formula  system  functional  result
gaseous TaMe4⁻  anion of: tetramethyltantalum  ωB97M-V//ωB97X-D3(BJ)  ground-state multiplicity 3
gaseous RhCl(PF3)2  -  ωB97M-V//PBE0-D3(BJ)  spin multiplicity of the ground state 1